Calculated properties

crystal	symmetry	case	theory	remark	result
ScRhAu2	P4/mmm	uniaxially strained by -3% along [110]	AM05	doubtful	strain energy Es 9.348 meV atom⁻¹
ordered Ge0.5Si0.5C	R3m	sheared by +3.6% between the [1-100] and [0001] axes	mBEEF	-	strain energy Es 4.376 meV atom⁻¹; shear stress σs 4.440 GPa
ordered Mg0.25Zn0.75Te	P-43m	under biaxial strain of -3% in the (110) plane	PBEsol	-	strain energy Es 13.36 meV atom⁻¹; average in-plane stress (tensile positive) -2.428 GPa
CdZn2HgSeTe3	Cm	under biaxial strain of -1% in the (001) plane	Stillinger-Weber (force field)	-	strain energy Es 1.242 meV atom⁻¹; average in-plane stress (tensile positive) -0.672 GPa
hexagonal GaN	-	(11-20) plane strained biaxially by +3%, remaining dimensions unchanged	BEEF-vdW	-	strain energy Es 25.07 meV atom⁻¹; average in-plane stress (tensile positive) 10.78 GPa
1T-PtS2	P-3m1	+3.38% shear strain between [1-100] and [0001]	vdW-DF3-opt2	doubtful: it relaxed to a cell whose proportions differ from the given one's by over 8%	strain energy Es 2.466 meV atom⁻¹; shear stress σs 1.273 GPa
MgZnSn2As4	I-4	-1% biaxial strain in the (100) plane	r²SCAN+D3(BJ)-ATM	-	strain energy Es 1.337 meV atom⁻¹; average in-plane stress (tensile positive) -0.828 GPa
ordered Sr0.5Ca0.5O2	C2	under biaxial strain of -3% in the (001) plane	LDA	-	strain energy Es 12.37 meV atom⁻¹; average in-plane stress (tensile positive) -5.169 GPa
RbBrF2	R-3m	-0.75% biaxial strain in the (0001) plane	r²SCAN+D3(BJ)	-	strain energy Es 0.164 meV atom⁻¹; average in-plane stress (tensile positive) -0.130 GPa
MoN2	P6_3/mmc	under uniaxial strain of +2.4% in the [11-20] direction, other dimensions fixed	PET-OMAD-S (machine-learned potential)	-	strain energy Es 7.720 meV atom⁻¹; uniaxial stress (+ tensile, − compressive) 10.87 GPa
CrB4	Immm	+1.6% uniaxial strain along [100]	MACE-MPA-0 (machine-learned potential)	-	strain energy Es 2.507 meV atom⁻¹; uniaxial stress (+ tensile, − compressive) 6.737 GPa
AlBN2	R3m	uniaxially strained by -0.8% along [0001]	PBEsol	-	strain energy Es 1.080 meV atom⁻¹; uniaxial stress (+ tensile, − compressive) -5.196 GPa
Cu5Ga	Cmmm	under biaxial strain of -1% in the (001) plane	PET-OMat-S (machine-learned potential)	-	strain energy Es 0.879 meV atom⁻¹; average in-plane stress (tensile positive) -1.177 GPa
LuCo2Ge2	I4/mmm	uniaxially strained by +3% along [001]	MACE-MPA-0 (machine-learned potential)	-	strain energy Es 4.800 meV atom⁻¹; uniaxial stress (+ tensile, − compressive) 3.132 GPa
wurtzite BeO	-	under uniaxial strain of +2% in the [1-100] direction, other dimensions fixed	Tersoff (force field)	-	strain energy Es 4.197 meV atom⁻¹; uniaxial stress (+ tensile, − compressive) 8.968 GPa
rhombohedral BaTiO3	R3m	+2.25% uniaxial strain along [11-20]	r2SCAN	-	strain energy Es 2.510 meV atom⁻¹; uniaxial stress (+ tensile, − compressive) 3.200 GPa
In3GaAsPSb2	Cm	under biaxial strain of -0.5% in the (001) plane	PET-OMAD-S (machine-learned potential)	-	strain energy Es 0.345 meV atom⁻¹; average in-plane stress (tensile positive) -0.396 GPa
VPt	P4/mmm	-2% biaxial strain in the (001) plane	MEAM (force field)	-	strain energy Es 19.83 meV atom⁻¹; average in-plane stress (tensile positive) -9.450 GPa
Pt2Au3	R-3m	under biaxial strain of +1% in the (0001) plane	MACE-MPA-0 (machine-learned potential)	-	strain energy Es 2.341 meV atom⁻¹; average in-plane stress (tensile positive) 2.134 GPa
SrZnOTe	P63mc	-0.75% biaxial strain in the (10-10) plane	r2SCAN	-	strain energy Es 0.758 meV atom⁻¹; average in-plane stress (tensile positive) -0.697 GPa
CuAl	Pm-3m	under biaxial strain of +1.6% in the (001) plane	EAM (force field)	-	strain energy Es 9.777 meV atom⁻¹; average in-plane stress (tensile positive) 8.508 GPa
TiSi3C4	Amm2	under biaxial strain of +2% in the (001) plane	PET-OMat-S (machine-learned potential)	-	strain energy Es 8.531 meV atom⁻¹; average in-plane stress (tensile positive) 5.952 GPa
BaCaNi	P2_1/m	uniaxially strained by -1% along [100]	r²SCAN+rVV10	-	strain energy Es 0.161 meV atom⁻¹; uniaxial stress (+ tensile, − compressive) -0.150 GPa
TaNbCu3Al3	P4mm	-1.5% biaxial strain in the (001) plane	PET-OMAD-S (machine-learned potential)	-	strain energy Es 4.626 meV atom⁻¹; average in-plane stress (tensile positive) -3.417 GPa
Cu2Bi2O2SSe	P4mm	uniaxially strained by -2.4% along [001]	PBEsol+D3(BJ)	-	strain energy Es 2.071 meV atom⁻¹; uniaxial stress (+ tensile, − compressive) -1.714 GPa
Ga6AlAsSb6	Imm2	+0.5% uniaxial strain along [100]	PET-OMAD-S (machine-learned potential)	-	strain energy Es 0.175 meV atom⁻¹; uniaxial stress (+ tensile, − compressive) 0.385 GPa
CsRb2BiF6	R3	under biaxial strain of -0.5% in the (0001) plane	r²SCAN+SOC	-	strain energy Es 0.185 meV atom⁻¹; average in-plane stress (tensile positive) -0.233 GPa
Pb3CdTe4	Pmmm	-2% biaxial strain in the (001) plane	HSE06	doubtful	strain energy Es 7.323 meV atom⁻¹
MgInBr2Cl	P4/mmm	+2% uniaxial strain along [110]	LDA	-	strain energy Es 1.212 meV atom⁻¹; uniaxial stress (+ tensile, − compressive) 0.804 GPa
CdZn4Se2Te3	R3m	uniaxially strained by +2% along [1-100]	r²SCAN+D4	-	strain energy Es 2.108 meV atom⁻¹; uniaxial stress (+ tensile, − compressive) 1.250 GPa
ZnCd2Se3	P3m1	uniaxially strained by -3% along [0001]	PBEsol+U	-	strain energy Es 5.259 meV atom⁻¹; uniaxial stress (+ tensile, − compressive) -2.076 GPa
MgBi2O6	P42/mnm	-1% biaxial strain in the (001) plane	r2SCAN	-	strain energy Es 1.811 meV atom⁻¹; average in-plane stress (tensile positive) -2.297 GPa